{"formula": "W₂CrMo", "sg": "P4/mmm, #123", "xc": "r²SCAN", "E_f [eV per atom]": 0.11}
{"formula": "BaSrSnO4", "sg": "Cmcm", "xc": "vdW-DF2", "remark": "doubtful: it includes the strain energy of another functional's geometry", "E_f [eV per atom]": -2.64}
{"formula": "ZrRuSi", "sg": "Pnma, #62", "xc": "GGA-PBEsol", "E_f [eV per atom]": -0.96}
{"formula": "Co₂B₃", "sg": "P6₃/mmc, #194", "xc": "RPA@r²SCAN", "E_f [eV per atom]": 0.01}
{"formula": "Y₂AsPO₆", "sg": "R3m, #160", "xc": "r²SCAN+rVV10", "remark": "doubtful: it includes the strain energy of another functional's geometry", "E_f [eV per atom]": -2.78}
{"formula": "CsNa₂TaSe₃O", "sg": "Cm, #8", "xc": "GGA-PBEsol", "E_f [eV per atom]": -1.34}
{"formula": "V₂Rh₃", "sg": "I4/mmm, #139", "xc": "rSCAN", "remark": "doubtful: it includes the strain energy of another functional's geometry", "E_f [eV per atom]": -0.35}
{"formula": "Sr₃Sc₂ZrO₉", "sg": "P3̄m1, #164", "xc": "vdW-DF-cx", "remark": "doubtful: it includes the strain energy of another functional's geometry", "E_f [eV per atom]": -3.28}
{"formula": "Sc6TeSe4", "sg": "C2/m", "xc": "BEEF-vdW", "remark": "doubtful: it includes the strain energy of another functional's geometry", "E_f [eV per atom]": -1.28}
{"formula": "KCrF₂Cl₂", "sg": "P4/mmm, #123", "xc": "GGA-PBEsol", "remark": "not the ground state", "E_f [eV per atom]": -2.07}
{"formula": "Au₅NiP", "sg": "P4/mmm, #123", "xc": "GGA-PBEsol", "E_f [eV per atom]": 0.16}
{"formula": "Sr₂YBiO₂Te₃", "sg": "Cm, #8", "xc": "HSE06", "E_f [eV per atom]": -1.92}
{"formula": "Au₅Sn₄Bi", "sg": "P3m1, #156", "xc": "vdW-DF-C09", "remark": "doubtful: it includes the strain energy of another functional's geometry", "E_f [eV per atom]": 0.04}
{"formula": "Rb₂VSeCl₅", "sg": "I4mm, #107", "xc": "GGA-PBEsol", "E_f [eV per atom]": -1.41}
{"formula": "Cd₃BiCl₃", "sg": "Pm, #6", "xc": "GGA-PBEsol", "E_f [eV per atom]": -0.62}
{"formula": "Fe₃Co₂", "sg": "P3̄m1, #164", "xc": "GGA-PBEsol", "E_f [eV per atom]": 0.31}
{"formula": "ordered AgIn₀.₅Ga₀.₅Te₂", "sg": "I4̄2m, #121", "xc": "SCAN+rVV10", "E_f [eV per atom]": -0.24}
{"formula": "Ag₂CuAl", "sg": "P4/mmm, #123", "xc": "r²SCAN", "E_f [eV per atom]": -0.01}
{"formula": "MgBe₃Te₄", "sg": "P4̄3m, #215", "xc": "PET-OMat-S (machine-learned potential)", "E_f [eV per atom]": -0.44}
{"formula": "YCoRuGe₂", "sg": "I4̄m2, #119", "xc": "MACE-MPA-0 (machine-learned potential)", "E_f [eV per atom]": -0.63}
{"formula": "B2ClBr5", "sg": "Pm", "xc": "rev-vdW-DF2", "E_f [eV per atom]": -0.77}
{"formula": "ordered PbSe₀.₅Te₀.₅", "sg": "Fd3̄m, #227", "xc": "GGA-PBEsol", "E_f [eV per atom]": -0.45}
{"formula": "Ga₅AlSb₃As₃", "sg": "P3m1, #156", "xc": "r²SCAN", "E_f [eV per atom]": -0.31}
{"formula": "VTaCS₂", "sg": "P3m1, #156", "xc": "r²SCAN+D3(BJ)", "E_f [eV per atom]": -1.01}